Simulation summary

| crystal | system | functional | remark | result |
|---|---|---|---|---|
| pristine Co(0001) | inhibitor layer of butylphosphonic acid (bound by BuPO3H2 → PC4H10O3* + ½ H2), 1.47 nm² of surface per supercell | RPBE//r²SCAN+rVV10 | r2SCAN+rVV10 missed its lab check on layers' densities and losses | mean reaction energy of the molecules added between 0 and 0.7 per nm² 0.14 eV; mean reaction energy of the molecules added between 0.7 and 1.4 per nm² -0.43 eV; mean reaction energy of the molecules added between 1.4 and 2 per nm² -0.43 eV; mean reaction energy of the molecules added between 2 and 2.7 per nm² 0.10 eV; mean reaction energy of the molecules added between 2.7 and 3.4 per nm² 1.05 eV; mean reaction energy of the molecules added between 3.4 and 4.1 per nm² -0.26 eV |
| polar orthorhombic HfO$_2$ (space group 29) with a cation-site Ti fraction of 12.5% | zero stress, single Hf$_{28}$Ti$_4$O$_{64}$ SQS, homogeneous polarization switching via Pbcm, O ions crossing the cation planes | LDA | not checked against measurements | ferroelectric switching barrier 131.8 meV per formula unit; ΔE between final and initial polarization states, E$_{final}$ − E$_{initial}$, with dopants kept on their original sites -0.1 meV per formula unit; half of the polarisation reversal 2P_s along the c-axis 67.6 μC/cm2 |
| β-Si$_3$N$_4$(0001) with 6.0 × 10¹⁴ cm⁻² OH and 6.0 × 10¹⁴ cm⁻² NH | reaction N-H* + RuO4 → N-RuO3(OH)*, 1.50 nm² of surface per supercell | r²SCAN+rVV10 | the slab has a lower form | d$_{TS}$(H–O) of the bond formed in the reaction 1.02 Å; d$_{TS}$(Ru–N) of the bond formed in the reaction 2.90 Å; d$_{TS}$(N–H) of the bond cleaved in the reaction 1.68 Å; lower bound on the imaginary frequency along the reaction coordinate at the transition state 158 cm⁻¹ |
| methylated amorphous SiO2 (a model of SiOCH), with 2.8 Si-CH3 and 1.4 OH per nm² | reaction O-H* + butanal → O-(butanal·H)*, 1.45 nm² cell | rev-vdW-DF2//r²SCAN+rVV10 | r2SCAN+rVV10 missed its lab check on barriers; one patch of a glass that a learned potential made; the slab may have a lower form | activation barrier from the adsorbed state 1.59 eV; transition-state level, with the zero of energy at the separated reactants 0.79 eV |